Crystal, Space group, Method, Remark, B/G, Longitudinal wave velocity [km/s], Transverse sound velocity [km/s], Debye velocity [km/s], Debye temperature T_D [K], Minimum lattice thermal conductivity [W m-1 K-1]
CaNiPdAl₅ intermetallic, #44, DFT (r2SCAN), "metallic, and in good metals electrons carry most of the heat", 1.77, 6.20, 3.52, 3.91, 449, 1.1
Cs₂Zn(SO₄)₂·6H₂O, #14, DFT (r2SCAN), -, 2.87, 3.71, 1.81, 2.03, 267, 0.79
Sc₂Rh₃Pt₃ intermetallic, #47, DFT (r2SCAN), "metallic, and in good metals electrons carry most of the heat", 1.95, 5.18, 2.86, 3.18, 382, 0.99
AsK₃Se₃, #198, r²SCAN+rVV10, -, 1.89, 3.00, 1.67, 1.86, 175, 0.35
RuCu₃Zn₄ intermetallic, #123, DFT (r2SCAN), "metallic, and in good metals electrons carry most of the heat", 3.17, 4.85, 2.29, 2.57, 328, 0.96
MnFe intermetallic, #59, DFT (r2SCAN), "metallic, and in good metals electrons carry most of the heat", 1.47, 5.59, 3.34, 3.69, 473, 1.3
Hf₂ZnAl₃ intermetallic, #166, DFT (r2SCAN), "metallic, and in good metals electrons carry most of the heat", 1.20, 5.70, 3.58, 3.94, 459, 1.1
RhSnTe (rhodium tin telluride), #14, DFT (r2SCAN), -, 1.72, 4.60, 2.63, 2.93, 308, 0.69